First-principles data

compound, symmetry, case, functional, remark, energy of substitution [eV]
rock-salt AgBr, Fm-3m, "S substituting for Br, 1 in 16", optB88-vdW, doubtful: it includes the strain energy of another functional's geometry, 1.3
HfSiC2, R3m, "Ga substituting for Si, 1 in 7", WC, doubtful: it includes the strain energy of another functional's geometry, 1.6
GaAl5As6, "Pmm2, orthorhombic", "P substituting for As (P_As) (site 1 of 4), on 1 of 12 sublattice sites", LDA, doubtful: it includes the strain energy of another functional's geometry, -0.2
GeSb2Se2Te2, "R3m, rhombohedral", "Al substituting for Ge (Al_Ge), on 1 of 4 sublattice sites", rev-vdW-DF2, -, -0.3
CrTaO4, "Cmmm, orthorhombic", "Sn substituting for Ta (Sn_Ta), 1-in-4 doping, with -3% equibiaxial strain parallel to (001), a {001} plane of the underlying tetragonal lattice", GGA-PBE, -, 4.4
WMoO6, P4cc, "Ta substituting for W, 1 in 4", GGA-PBE, doubtful: it includes the strain energy of another functional's geometry, -0.4
TaMoS4, "P-6m2, hexagonal", "P substituting for S (P_S) (next to 3 Mo), on 1 of 36 sublattice sites", PBE+D3(BJ), -, 1.7
Pb3SnTe4, "P4/mmm, tetragonal", "Au substituting for Pb (Au_Pb) (site 2 of 2), on 1 of 12 sublattice sites", GGA-PBE, doubtful: it includes the strain energy of another functional's geometry, 1.7
AuCuSn2, P3m1, "Zn substituting for Cu (site 3 of 3), 1 in 9", MACE-MPA-0 (machine-learned potential), -, 0.0
Pb5Sn2S4Se3, "C2, monoclinic", "P substituting for S (P_S) (site 1 of 4), on 1 of 8 sublattice sites", r²SCAN, doubtful: it includes the strain energy of another functional's geometry, 1.4
Si3C, P-4m2, "As substituting for Si (next to 2 C), under +1.2% of biaxial strain in the (001) plane, 1 in 24", PET-OMAD-S (machine-learned potential), -, 1.2
ZnGeN2, "P3m1, trigonal", "Fe substituting for Ge (Fe_Ge), on 1 of 9 sublattice sites", PET-OMat-S (machine-learned potential), -, 1.0
MgCu2-type ZrV2, -, "Nb substituting for Zr (Nb_Zr), on 1 of 8 sublattice sites", GGA-PBEsol, -, -0.2
NbSiC2, "P3m1, trigonal", "Zr substituting for Nb (Zr_Nb), on 1 of 9 sublattice sites", SevenNet-l3i5 (machine-learned potential), -, -0.3
SrPd5, "P6/mmm, hexagonal", "Ba substituting for Sr (Ba_Sr), on 1 of 6 sublattice sites", PET-OMat-S (machine-learned potential), -, 0.2
MgAuGa, P31m, "Cu substituting for Au (next to 6 Ga and 3 Mg), 1 in 9", MS2, doubtful: it includes the strain energy of another functional's geometry, 0.6
B2 HfCo, -, "Sc substituting for Hf (Sc_Hf), on 1 of 16 sublattice sites", PET-OMat-S (machine-learned potential), not the ground state, -0.1
Ga5P2As3, "R3m, rhombohedral", "S substituting for P (S_P) (site 2 of 2), on 1 of 8 sublattice sites", r2SCAN+D4+SOC, doubtful: it includes the strain energy of another functional's geometry, 0.6
Hf3CN2, "P-3m1, trigonal", "O substituting for N (O_N), on 1 of 8 sublattice sites", GGA-PBE, doubtful: it includes the strain energy of another functional's geometry, -0.8
In3Ga2AlN6, "P3m1, trigonal", "Ge substituting for In (Ge_In) (site 3 of 3), on 1 of 9 sublattice sites", LDA, doubtful: it includes the strain energy of another functional's geometry, -0.7
MoSSe, "P-6m2, hexagonal", "P substituting for Se (P_Se) (site 1 of 2), on 1 of 12 sublattice sites", PBE+D3(BJ), -, 1.2
cinnabar HgTe, -, "Li substituting for Hg (Li_Hg), on 1 of 12 sublattice sites", PBE+D4, doubtful: it includes the strain energy of another functional's geometry, -1.0
ferroelectric LiTaO3, "R3c, rhombohedral", "Pb substituting for Li (Pb_Li), on 1 of 8 sublattice sites", BLYP, doubtful: it includes the strain energy of another functional's geometry, 5.1
MnPd2, "Pnma, orthorhombic", "Ti substituting for Mn (Ti_Mn), on 1 of 8 sublattice sites", PET-OMat-S (machine-learned potential), -, -1.4